DFT results

| Formula | System | Theory | Remark | Result |
|---|---|---|---|---|
| amorphous SiO2 with 4.1 OH per nm² | band of the antisymmetric N-C stretch of CH3 bonded to N (mixed with the skeletal bend at Si bonded to C, two N and O; rock of CH3 bonded to N; one mode per cell) at the reacting site after the step O-H* + SiMe2(NMe2)2 → O-SiMe(NMe2)2* + CH4, 1.5 nm² cell | r²SCAN+rVV10 | one small patch, and a learned potential made the glass; the product may have lower forms | average length of the stretching bonds 1.453 Å; bond-parallel Cartesian force constant k$_{∥}$ between the two bonded atoms 20.9 eV/Å²; relative contribution of the named vibration to the band 43 % |
| Si(001)-(2×1) surface terminated with hydrogen except at the reaction site | band of the antisymmetric As-H stretch of AsH2 bonded to Ge (one mode per cell) at the reacting site after the step AsH3(g) → AsH2* + H* (at the two atoms of one dimer (bare Ge and bare Ge)), cell area 2.4 nm² | rev-vdW-DF2 | the product may have lower forms | average length of the stretching bonds 1.538 Å |